DFT results

tetragonal RuRh2CoAl4(110) slab (space group P4mm), 6.2 Å slab; r²SCAN (remark: doubtful: it includes the strain energy of another functional's geometry); specific surface energy: 2.29 J m⁻²
tetragonal TiCo2Al(110) slab (space group P4/mmm), 8.3 Å slab; GGA-PBE (remark: doubtful: it includes the strain energy of another functional's geometry); specific surface energy: 1.70 J m⁻²
monoclinic Si5C3Ge2(100) slab (space group C2), 11.4 Å slab; r²SCAN (remark: doubtful: it includes the strain energy of another functional's geometry); specific surface energy: 1.84 J m⁻²
rock salt indium(III) nitride(001) slab, 7.0 Å slab; LDA (remark: doubtful: it includes the strain energy of another functional's geometry); specific surface energy: 1.07 J m⁻²
L11 PtCu (space group R-3m), (11-20) surface, 6.8 Å film; PET-MAD-S 1.6 (machine-learned potential); specific surface energy: 2.19 J m⁻²
MoMn (space group Cmmm), (010) surface, 8.5 Å film; PET-OMat-S (machine-learned potential); specific surface energy: 2.55 J m⁻²
monoclinic InGa4AlN6(010) slab (space group Cm), 4.9 Å slab; LDA (remark: doubtful: it includes the strain energy of another functional's geometry); specific surface energy: 2.11 J m⁻²
orthorhombic GaAl2Bi3(010) slab (space group Imm2), 20.2 Å slab; GGA-PBEsol; specific surface energy: 0.50 J m⁻²
tetragonal Fe2CoPd(110) slab (space group P4/mmm), 3.9 Å slab; PET-OMat-S (machine-learned potential); specific surface energy: 1.97 J m⁻²
trigonal GaBP2(11-20) slab (space group P3m1), 7.0 Å slab; LDA (remark: doubtful: it includes the strain energy of another functional's geometry); specific surface energy: 0.75 J m⁻²
trigonal ZnSiN2 (zinc silicon nitride) (space group P3m1), (11-20) facet, 6.1 Å slab; PBEsol+D3(BJ) (remark: doubtful: it includes the strain energy of another functional's geometry); specific surface energy: 1.77 J m⁻²
cubic NiCu2(110) slab (space group Fm-3m), 11.3 Å slab; r²SCAN+rVV10; specific surface energy: 1.72 J m⁻²
FeCo3B2 (space group Fmm2), (110) surface, 5.5 Å film; r²SCAN (remark: doubtful: it includes the strain energy of another functional's geometry); specific surface energy: 2.75 J m⁻²
ZrTiGe2Si2 (space group C2), (100) surface, 4.4 Å film; r²SCAN (remark: doubtful: it includes the strain energy of another functional's geometry); specific surface energy: 1.28 J m⁻²
monoclinic Pt5PdSi3(100) slab (space group C2), 12.3 Å slab; r²SCAN (remark: doubtful: it includes the strain energy of another functional's geometry); specific surface energy: 1.49 J m⁻²
anatase-type SnO2 (space group I41/amd), (001) surface, 20.8 Å film; GGA-PBE; specific surface energy: 1.39 J m⁻²